Computed values

Crystal, Symmetry, Method, Volume [A^3/atom]
SrN3I, P21/m, PBEsol+D3(BJ), 19.0